Within r²SCAN+rVV10, tetragonal (P42/nmc) ZrO2 with Gd on 12.5% of the cation sites and F on 6.25% of the anion sites (stress-free, one quasi-random Zr28Gd4O60F4 cell) is found to have a F effective coordination number of 2.6 and a mean bond length around F of 2.202 Å. antipolar orthorhombic (Pbca) HfO2 with Al on 12.5% of the cation sites and F on 6.25% of the anion sites (stress-free, one quasi-random Hf28Al4O60F4 cell) was studied in r²SCAN+rVV10, where its F effective coordination number equals 2.4 and its mean bond length around F equals 2.186 Å. Within r²SCAN+rVV10, nonpolar orthorhombic Pbcn HfO2 co-doped with 12.5% Sc on the cation sublattice and 6.25% F on the anion sublattice (stress-free, one quasi-random Hf28Sc4O60F4 cell) is found to have a F effective coordination number of 2.9 and a mean bond length around F of 2.205 Å. Within r²SCAN+rVV10, nonpolar orthorhombic Pbcn ZrO2 co-doped with 6.25% Sc on the cation sublattice and 3.12% F on the anion sublattice (stress-free, one quasi-random Zr30Sc2O62F2 cell) is found to have a F effective coordination number of 2.8 and a mean bond length around F of 2.220 Å. Within r²SCAN+rVV10, P21/c monoclinic HfO2 with cation-site Y (6.25%) and anion-site F (3.12%) (stress-free, one quasi-random Hf30Y2O62F2 cell) is found to have a F effective coordination number of 2.9 and a mean bond length around F of 2.182 Å.